DFT results

DFT (r2SCAN) gives AuBaGe (P-6m2) a reflectance (450 nm) of 42 %, a reflectance (550 nm) of 59 %, a reflectance (633 nm) of 54 % and a reflectance (650 nm) of 55 %.